First-principles data

Formula  Space group  Case  Functional  Result
Ba3In2P4  Pnnm, orthorhombic  -  a learned potential, harmonic, on a structure that the potential relaxed and DFT didn't  lowest zone-center optical phonon frequency (MLIP, imaginary shown as negative) 37 cm^-1; highest Γ-point phonon frequency without LO-TO splitting (machine-learning potential) 321 cm^-1; phonon ω_min over cell-doubling q (ML potential, < 0 if imaginary) 22 cm^-1; most negative phonon frequency (MLIP, 0 if no imaginary modes) 0 cm^-1; highest phonon wavenumber calculated with a machine-learning force field 326 cm^-1; average vibrational frequency calculated with a machine-learned force field 159 cm^-1
FeN2  Pnnm, orthorhombic  non-spin-polarized  r2SCAN meta-GGA  enthalpy of formation 0.20 eV/atom
perovskite KCoF3  -  element: Co  r²SCAN+U+V  mean U_LR (r2SCAN) 6.46 eV; average intersite interaction V with the ligands from r2SCAN linear-response theory 1.36 eV
As4Se2S3  P21/m, monoclinic  -  r²SCAN+D4  cell volume per atom 26.7 A^3/atom
PdZr3S4Cl2  P21/m  -  the learned potential PET-MAD, at its own relaxed structure and not DFT's  MLIP equilibrium volume V_0 22.35 A^3/atom; formation energy (MLIP relaxation, no DFT) -1.671 eV/atom; ΔE_hull from MLFF-only structural relaxation 93 meV atom⁻¹
NaMnCd3P3  R3m, rhombohedral  -  r²SCAN+rVV10  net magnetization 0.00 Bohr magnetons per atom
RbBa2Br5  P21/c, monoclinic  -  DD-RSH-CAM with spin-orbit coupling  calculated E_g 7.11 eV
CsBaBi  F-43m, cubic  -  DFT (PBE)  net magnetization 0.00 Bohr magnetons per atom
TlSn2IrS6  R-3, rhombohedral  -  r²SCAN+rVV10  enthalpy of formation -0.58 eV/atom
BaCoOS  Cmcm, orthorhombic  -  r2SCAN meta-GGA  ρ_calc 5.29 g cm⁻³; energy relative to competing phases 15 meV atom⁻¹; E_coh per atom 4.95 eV/atom
Sr2GaO3Cl  P4/nmm, tetragonal  non-spin-polarized  r²SCAN+U  ρ_calc 4.98 g cm⁻³
CsHgSbTe3  P21/m  -  r²SCAN+rVV10  calculated E_g 1.10 eV